DFT results

- Gd$_{4}$Ga$_{2}$O$_{9}$ [P2$_{1}$/c], (20-1) face: r2SCAN meta-GGA surface energy 1.1 J/m²
- ScTc2SiC [Cmcm], (100) surface: r2SCAN meta-GGA work function 3.8 eV
- Cu2Te [Fm-3m]: r2SCAN meta-GGA theoretical band gap 0.3 eV [experiment: Cu2Te (phase not stated): optical gap 1.08 eV]
- LaGdCuTiO$_{6}$ [P1]: r2SCAN+U volume 12 Å³ per atom
- SrCa2PbSe3S [P4/mmm]: r2SCAN meta-GGA theoretical least direct gap 1.53 eV
- TiMoB4 [Immm]: r2SCAN meta-GGA reflectance at 58.4 nm by TDDFT 36.3 %, reflectance at 30.4 nm by TDDFT 1.56 %, depth of absorption at 58.4 nm by TDDFT 7.2 nm, depth of absorption at 30.4 nm by TDDFT 10.4 nm
- MnFeGe2 [P21]: r2SCAN meta-GGA shear modulus 51 GPa, Young's modulus 131 GPa
- BeSiP2 [I-42d]: QSGW with the vertex band gap by QSGW with the vertex 2.17 eV, least direct gap by QSGW with the vertex 2.17 eV